Compound  System  Theory  Remark  Zn 2p3/2 core-level shift with respect to the substrate line [eV]
OH-terminated amorphous InGaZnO4 (6.9 OH nm⁻²)  surface Zn atom (bonded to 4 O, and to Cl of the adsorbate; 3.4 Å below the adsorbate-free surface's top heavy atom) beside intact adsorbed SiCl4, adsorbate coverage of 0.86 per nm²  PBEsol ΔSCF on r2SCAN+rVV10 geometries  its lab check passed, but had no case like this; one small patch, and a learned potential made the glass; the surface is metastable, as it has a lower form; at best metastable, as a reacted form is lower  0.21
hydroxyl-covered wurtzite-type ZnO(0001) bearing 5.6 bridge-bonded OH groups per square nanometer  surface Zn atom (bonded to 4 O; 1.3 Å below the adsorbate-free surface's top heavy atom) beside the adsorbed product of the step OH* + CF3COOH → O2CCF3* + H2O, adsorbate coverage of 0.92 per nm²  HSE06 ΔSCF on r2SCAN+rVV10 geometries  its lab check passed, but had no case like this; the slab has an unscreened polarization field; the slab's own field lowers the top's lines by roughly 0.2 eV against the substrate's; the product may have lower forms  0.74